DFT results

* 4H polytype of SiC (P6₃mc) with thallium substituted for 6.25% of its carbon atoms (3.0×10²¹ dopants per cm³), neutral dopants periodically arranged on hexagonal sites (4 Si neighbors, symmetry 3m), undoped lattice constants from r2SCAN, SOC omitted: TASK on r2SCAN geometries (remark: not checked against measurements; the structure may be peculiar to so small a cell; another form is close in energy, and other methods may prefer it; the conduction band edge is ill-defined) doping-induced energy shift of the bottom level of the split CB edge manifold -3.104 eV, CB-edge spectral weight in the lowest split level 9 %, dopant-induced shift of the second-lowest CBM sublevel -0.059 eV, spectral weight carried by the second-lowest level arising from the conduction-band-edge splitting 13 %, shift of the third-lowest component of the split CBM relative to the undoped CBM 0.320 eV, spectral weight of the third-lowest level into which the conduction band edge splits 44 %